crystal & symmetry & case & method & remark & work function Φ [eV] \\
\hline
SnIn$_{2}$Au$_{3}$ (010) & P2$_{1}$/m, no. 11 & slab thickness = 7.7 Å & MS-B86bl & - & 3.86 \\
BaAuIn3 & I4mm & (100) surface, 4.7 Å film & HSE06 & - & 3.56 \\
ZnCaSi (11$\bar{2}$0) & P6$_{3}$/mmc, no. 194 & slab thickness = 4.2 Å & LDA & - & 3.05 \\
HfY$_{4}$N$_{5}$ (110) & I4/m, no. 87 & slab thickness = 5.3 Å & r2SCAN+SOC & - & 2.35 \\
orthorhombic NiGe & Pnma & (010) surface, 6.9 Å film & PBEsol & - & 4.66 \\
Al$_{3}$Pt$_{2}$Rh (110) & P4/mmm, no. 123 & slab thickness = 4.1 Å & optB88-vdW & - & 4.83 \\
AlCuAg$_{2}$Sc$_{4}$ (11$\bar{2}$0) & R$\bar{3}$m, no. 166 & slab thickness = 11.8 Å & HSE06 & - & 3.71 \\
CrB-type YGe & Cmcm & (110) surface, 15.8 Å film & HSE06 & - & 2.28 \\
Hf2TiSe4Te2 & Cm & sheet, 2 layers & optB88-vdW & doubtful & 5.18 \\
Ta$_{2}$Ti (110) & I4/mmm, no. 139 & slab thickness = 7.0 Å & PBEsol+SOC & - & 4.84 \\
NiRhRu$_{4}$ (11$\bar{2}$0) & P3m1, no. 156 & slab thickness = 5.3 Å & r2SCAN & doubtful: the cells may be in different spin or electronic states, so their differences needn't come from the stated change & 4.45 \\
WCrO4 & Cmmm & (010) surface, 13.4 Å film & PBEsol & not the ground state & 4.88 \\